First-principles data

[DFT (PBE)] CdSnO₃ (Cm): lattice constant a = 13.56 Å, lattice constant b = 3.272 Å, lattice constant c = 6.776 Å, density = 6.976 g/cm³, mean distance to the nearest neighbour = 2.119 Å, β of the conventional cell = 117.9 ° [measured: CdSnO3 (perovskite type, Pnma): density 7.615 g/cm³ (X-ray cell volume)]